DFT results

Compound	Symmetry	System	Functional	Remark	Result
NbRu4Ge3	I4/mmm	-	DFT (r2SCAN)	-	density of states within about 0.2 eV of the Fermi level 0.841 states/eV per atom
CdSb$_{2}$	No. 164	-	DFT (r2SCAN)	-	density of states within about 0.2 eV of the Fermi level 0.399 states/eV per atom; mean Fermi velocity 8.670 10⁵ m/s
AlPbZnZr	No. 47	-2.4% biaxial strain in the (001) plane	optB86b-vdW	-	density of states within about 0.2 eV of the Fermi level 0.433 states/eV per atom; mean Fermi velocity 5.652 10⁵ m/s
BiNiNb$_{2}$	No. 11	+1% biaxial strain in the (010) plane, other dimensions held	HSEsol+SOC	-	density of states within about 0.2 eV of the Fermi level 0.534 states/eV per atom; energy relative to the unstrained cell 3.453 meV/atom; mean in-plane stress, positive in tension 2.999 GPa
CrFeH	Pmma	-0.75% biaxial strain in the (100) plane	GAM	-	density of states within about 0.2 eV of the Fermi level 0.831 states/eV per atom; energy relative to the unstrained cell 1.950 meV/atom; mean in-plane stress, positive in tension -4.531 GPa
1T-TaS$_{2}$	-	-2.25% uniaxial strain along [11-20]	r2SCAN+D3(BJ)	-	density of states within about 0.2 eV of the Fermi level 0.476 states/eV per atom; mean Fermi velocity 5.557 10⁵ m/s; energy relative to the unstrained cell 5.316 meV/atom; uniaxial stress, positive in tension -3.948 GPa
Bi$_{2}$PbSr	No. 123	on the lattice of SrGaBi2	r2SCAN+SOC	-	density of states within about 0.2 eV of the Fermi level 0.506 states/eV per atom; mean Fermi velocity 6.547 10⁵ m/s
Ga$_{4}$Fe$_{5}$Mn	No. 123	-	hybrid DFT (HSE06)	doubtful: it relaxed to a cell whose proportions differ from the given one's by over 8%	density of states within about 0.2 eV of the Fermi level 0.222 states/eV per atom; spin polarisation near the Fermi level 13.39 %; largest spin moment on one atom 4.092 μB
Al$_{6}$CuNiPt$_{2}$	No. 38	-	DFT (PBEsol)	-	density of states within about 0.2 eV of the Fermi level 0.252 states/eV per atom
MnNb$_{2}$Zr	No. 123	+1.5% uniaxial strain along [110]	vdW-DF2	-	density of states within about 0.2 eV of the Fermi level 1.041 states/eV per atom; mean Fermi velocity 3.408 10⁵ m/s; energy relative to the unstrained cell 0.525 meV/atom; uniaxial stress, positive in tension 0.720 GPa
PdMoTiHf	No. 99	+3.6% biaxial strain in the (001) plane	DFT (r2SCAN)	-	density of states within about 0.2 eV of the Fermi level 0.724 states/eV per atom; mean Fermi velocity 3.779 10⁵ m/s; energy relative to the unstrained cell 40.44 meV/atom; mean in-plane stress, positive in tension 10.22 GPa
MoCo4Pt	F-43m	-	DFT (r2SCAN)	doubtful	density of states within about 0.2 eV of the Fermi level 1.176 states/eV per atom; spin polarisation near the Fermi level -51.66 %; largest spin moment on one atom 1.886 μB
Al$_{5}$Ni$_{2}$Lu	No. 71	-	DFT (r2SCAN)	-	density of states within about 0.2 eV of the Fermi level 0.272 states/eV per atom
SnCdCu$_{2}$Se$_{4}$	No. 25	+1.5% shear strain between [001] and [010]	DFT (PBEsol)	-	density of states within about 0.2 eV of the Fermi level 0.097 states/eV per atom; energy relative to the unstrained cell 0.479 meV/atom; shear stress 0.425 GPa
Y3ScGeBiTe2	Pm	-	hybrid DFT (HSE06)	-	density of states within about 0.2 eV of the Fermi level 0.272 states/eV per atom
NiV	No. 38	-	DFT (PBEsol)	-	density of states within about 0.2 eV of the Fermi level 1.434 states/eV per atom; energy relative to the CsCl type structure -152.8 meV/atom
AgNb$_{2}$	No. 139	-	DFT (PBEsol)	-	density of states within about 0.2 eV of the Fermi level 0.696 states/eV per atom; mean Fermi velocity 5.323 10⁵ m/s
RhAuMnHf	No. 216	-	DFT (LDA)	-	density of states within about 0.2 eV of the Fermi level 0.760 states/eV per atom; mean Fermi velocity 5.012 10⁵ m/s; spin polarisation near the Fermi level -23.03 %; largest spin moment on one atom 3.761 μB
Sc$_{3}$GeN	No. 221	at 3 GPa	hybrid DFT (HSE06)	-	density of states within about 0.2 eV of the Fermi level 0.448 states/eV per atom
ZrHfSi$_{2}$As$_{2}$	No. 99	on the lattice of HfZrGe2As2	DFT (r2SCAN)	-	density of states within about 0.2 eV of the Fermi level 0.343 states/eV per atom
ordered MnSn$_{0.5}$Ge$_{0.5}$	No. 107	+3% biaxial strain in the (001) plane	DFT (PBEsol)	-	density of states within about 0.2 eV of the Fermi level 0.793 states/eV per atom; mean Fermi velocity 1.359 10⁵ m/s; energy relative to the unstrained cell 21.52 meV/atom; mean in-plane stress, positive in tension 7.261 GPa
HfZr3Ni2Ge2Si2	Cm	at 2.5 GPa	DFT (LDA)	-	density of states within about 0.2 eV of the Fermi level 0.577 states/eV per atom
Sn$_{2}$MgLu	No. 129	-	MS-PBEl	-	density of states within about 0.2 eV of the Fermi level 0.493 states/eV per atom
Pt2Mo-type Ni$_{2}$V	-	+4.5% shear strain between [010] and [100]	DFT (r2SCAN)	-	density of states within about 0.2 eV of the Fermi level 0.818 states/eV per atom; mean Fermi velocity 3.626 10⁵ m/s; energy relative to the unstrained cell 10.11 meV/atom; shear stress 6.471 GPa
MgLa2Zn3	P4/mmm	-	DFT (r2SCAN)	-	density of states within about 0.2 eV of the Fermi level 0.770 states/eV per atom
CoGaF$_{6}$	No. 148	+1.5% uniaxial strain along [0001], other dimensions held	DFT (r2SCAN)	doubtful: the run may have ended in a false, metastable or unconverged electronic or spin state	density of states within about 0.2 eV of the Fermi level 0.649 states/eV per atom
GaAuCu$_{2}$Se$_{4}$	No. 121	-	vdW-DF2	doubtful: the average over energy may be far from the value at the Fermi level itself, and can even change the other way	density of states within about 0.2 eV of the Fermi level 0.623 states/eV per atom
W4CuAgGa2	Pm	+3% biaxial strain in the (001) plane, other dimensions held	r2SCAN+SOC	-	density of states within about 0.2 eV of the Fermi level 0.419 states/eV per atom
Hf$_{3}$SSe$_{2}$Te$_{3}$	No. 156	-	DFT (LDA)	-	density of states within about 0.2 eV of the Fermi level 0.222 states/eV per atom
Ga$_{3}$Ag$_{7}$	No. 12	-	DFT (r2SCAN)	-	density of states within about 0.2 eV of the Fermi level 0.263 states/eV per atom
Au$_{7}$PtHf	No. 44	-	r2SCAN+SOC	-	density of states within about 0.2 eV of the Fermi level 0.467 states/eV per atom
RuTi$_{2}$C	No. 194	-	OFR2	-	density of states within about 0.2 eV of the Fermi level 0.725 states/eV per atom